DFT-PBEsol run on Li3AuI4 (space group Amm2, orthorhombic) (remark: without LO-TO splitting) finished: highest optical phonon frequency at Γ = 332 cm-1
DFT-PBEsol run on YCuS2 (space group P3m1, trigonal) (remark: without LO-TO splitting) finished: highest optical phonon frequency at Γ = 346 cm-1